DFT results

compound  case  method  remark  result
α-cristobalite SiO2(101) with 4.9 single silanols per nm²  Si atom (in C3H7ClSi; bonded to C and Cl, and to O of the surface) of the adsorbed product of the step O-Si(nPr)Cl2* + H → O-Si(nPr)Cl* + HCl (earlier: Si(nPr)Cl3 binds at O-H and loses Cl as HCl), coverage 0.61 per nm²  r2SCAN ΔSCF on r2SCAN+rVV10 geometries  its lab check passed, but had no case like this; the product may have lower forms  Si 2p3/2 binding energy (referenced to the vacuum level of the adsorbate-free surface, calibrated to one measured line) 107.70 eV; Si 2p3/2 binding energy shift relative to the substrate peak -0.95 eV; initial-state Si 2p3/2 chemical shift referenced to the substrate signal -0.51 eV; core-hole screening contribution to the Si 2p3/2 BE shift relative to the substrate signal -0.44 eV
pristine p(2×2)-reconstructed Si(100) with buckled dimers  surface Si atom (bonded to 3 Si, and to C and Al of the adsorbate; 0.4 Å below the adsorbate-free surface's top heavy atom) beside intact adsorbed AlHMe2, surface coverage 0.85 nm⁻²  PBEsol ΔSCF on r2SCAN+rVV10 geometries  its lab check passed, but had no case like this; at best metastable, as a reacted form is lower  Si 2p3/2 binding energy (referenced to the vacuum level of the adsorbate-free surface, calibrated to one measured line) 105.07 eV; Si 2p3/2 binding energy shift relative to the substrate peak 0.73 eV